formula & symmetry & method & result \\
\hline
Ga2NiTe4 & P-3m1 & r2SCAN+rVV10 & crystal density 5.96 g/cm3; energy relative to competing phases 34 meV per atom; atomization energy per atom 3.31 eV per atom \\
Ti8Ca3BaF40 & Cm & PBE0 & crystal density 2.70 g/cm3; energy relative to competing phases 26 meV per atom \\
D03 GaFe3 & Fm-3m & r²SCAN & crystal density 8.11 g/cm3; energy relative to competing phases 66 meV per atom; atomization energy per atom 4.27 eV per atom; DOS(EF) 1.19 per eV per atom \\
SrIrIn2 & Cmcm & PBEsol & crystal density 9.01 g/cm3; energy relative to competing phases -31 meV per atom; DOS(EF) 0.45 per eV per atom \\